DFT results

PBE gives Al1 In4 P5 (space group #44) a longest distance from In to its first shell of neighbours of 2.586 Å.
PBEsol gives Al1 In3 N6 Sc2 (space group #38) a longest distance from In to its first shell of neighbours of 2.461 Å.
PBEsol predicts that Al5InAs3P3 (space group P1) (+2.4% uniaxial strain along [100]) has a longest distance from In to its first shell of neighbours of 2.622 Å and a mean transverse strain of -0.618 %.
PBEsol predicts that Ga5 In3 N8 (space group #6) (under biaxial strain of +1% in the (001) plane) has a longest distance from In to its first shell of neighbours of 2.179 Å and a strain normal to the (001) plane of -0.734 %.
r2SCAN gives Al2 As5 In3 (space group #8) (under biaxial strain of +1.5% in the (001) plane) a longest distance from In to its first shell of neighbours of 2.665 Å and a strain normal to the (001) plane of -1.257 %.
PBE+D3(BJ) gives Ga1 In2 S1 Se2 (space group #8) (under biaxial strain of +2.4% in the (100) plane) a longest distance from In to its first shell of neighbours of 2.775 Å and a strain normal to the (100) plane of -1.503 %.
PBEsol gives Al1 In2 P2 Sb1 (space group #44) (under biaxial strain of +1.5% in the (100) plane) a longest distance from In to its first shell of neighbours of 2.770 Å and a strain normal to the (100) plane of -0.960 %.
PBE predicts that In5GaP2Sb4 (space group Cm) (+1% biaxial strain in the (001) plane) has a longest distance from In to its first shell of neighbours of 2.913 Å and a strain normal to the (001) plane of -0.622 %.
PBEsol gives In2Ga2As3Sb (space group Pm) (+3% biaxial strain in the (001) plane) a longest distance from In to its first shell of neighbours of 2.804 Å and a strain normal to the (001) plane of -1.706 %.
PBEsol predicts that Ga1 In1 N4 Sc1 Y1 (space group #10) (uniaxial strain ∥ [100]: -1.6%) has a longest distance from In to its first shell of neighbours of 2.429 Å and a mean transverse strain of 0.354 %.
PBEsol predicts that Br1 In1 O3 Sn1 (space group #47) (under biaxial strain of +0.8% in the (001) plane) has a longest distance from In to its first shell of neighbours of 2.000 Å and a strain normal to the (001) plane of -0.222 %.
PBE gives In1 N4 Sc1 Y2 (space group #47) a longest distance from In to its first shell of neighbours of 2.471 Å.
PBE gives In4 Ni1 (space group #68) (under biaxial strain of +2% in the (001) plane) a longest distance from In to its first shell of neighbours of 3.193 Å.
PBEsol predicts that Ag3 In8 Ni1 (space group #5) (uniaxial strain ∥ [001]: +1%) has a longest distance from In to its first shell of neighbours of 3.789 Å and a mean transverse strain of -0.352 %.
PBE gives Cu3In2AlO6 (space group C2/m) (+1.5% uniaxial strain along [001]) a longest distance from In to its first shell of neighbours of 2.217 Å and a mean transverse strain of -0.625 %.
PBEsol gives In3P2As (space group Cc) (-0.5% uniaxial strain along [001]) a longest distance from In to its first shell of neighbours of 2.626 Å and a mean transverse strain of 0.142 %.
PBE+D3(BJ) predicts that In2B4N3P3 (space group Amm2) (at 6 GPa) has a longest distance from In to its first shell of neighbours of 2.218 Å and a change in volume of -12.41 %.
PBE gives Al1 As8 Ga4 In3 (space group #6) (under biaxial strain of +2% in the (001) plane) a longest distance from In to its first shell of neighbours of 2.678 Å and a strain normal to the (001) plane of -1.077 %.
r2SCAN predicts that Ba4InNbO8 (space group C2/m) (+1% biaxial strain in the (100) plane) has a longest distance from In to its first shell of neighbours of 2.255 Å and a strain normal to the (100) plane of -0.788 %.
r2SCAN predicts that Al2 As2 In1 Sb1 (space group #44) (uniaxial strain ∥ [001]: -1%) has a longest distance from In to its first shell of neighbours of 2.764 Å and a mean transverse strain of 0.336 %.
PBE gives Al2 As1 In2 P1 Sb2 (space group #25) (uniaxial strain ∥ [100]: -3%) a longest distance from In to its first shell of neighbours of 2.801 Å and a mean transverse strain of 0.958 %.
PBE predicts that Al1 Ga2 In1 O6 (space group #8) (under biaxial strain of +1% in the (100) plane) has a longest distance from In to its first shell of neighbours of 2.240 Å and a strain normal to the (100) plane of -1.206 %.
PBEsol gives Al1 In2 N3 (space group #36) (uniaxial strain ∥ [010]: -2%) a longest distance from In to its first shell of neighbours of 2.161 Å and a mean transverse strain of 0.604 %.
PBEsol gives Al3 In2 N7 Sc2 (space group #8) (under biaxial strain of -2.25% in the (001) plane) (remark: doubtful) a longest distance from In to its first shell of neighbours of 2.351 Å.
PBE gives Al1 In3 N4 (space group #6) (uniaxial strain ∥ [010]: -1.5%) a longest distance from In to its first shell of neighbours of 2.240 Å and a mean transverse strain of 0.409 %.
PBEsol predicts that Al1 Ga3 In2 Sb6 (space group #25) has a longest distance from In to its first shell of neighbours of 2.802 Å.
PBE gives Al1 Ga1 In2 O6 (space group #8) (uniaxial strain ∥ [100]: -1.2%) a longest distance from In to its first shell of neighbours of 2.364 Å and a mean transverse strain of 0.416 %.
PBE predicts that Al1 Cd1 In1 O4 (space group #74) has a longest distance from In to its first shell of neighbours of 2.212 Å.
PBE gives Cu3 In1 O7 Sr2 (space group #47) (under 4 GPa) a longest distance from In to its first shell of neighbours of 2.342 Å and a change in volume of -3.041 %.
PBEsol predicts that InAl3O6 (space group Cm) (+0.8% biaxial strain in the (001) plane) has a longest distance from In to its first shell of neighbours of 2.066 Å and a strain normal to the (001) plane of -0.721 %.
PBEsol predicts that Au4 Bi1 In1 (space group #146) (uniaxial strain ∥ [0001]: +3%) (remark: doubtful) has a longest distance from In to its first shell of neighbours of 3.478 Å.
PBE predicts that Ag5 In1 Sn2 (space group #25) (under biaxial strain of +2.4% in the (010) plane) has a longest distance from In to its first shell of neighbours of 3.317 Å and a strain normal to the (010) plane of -2.988 %.